First-principles data

hexagonal Lu$_{2}$GaScO$_{6}$ (P$\bar{6}$m2, #187), uniaxial strain ε = +4.5% along [1$\bar{1}$00] by r²SCANh → computed band gap 4.44 eV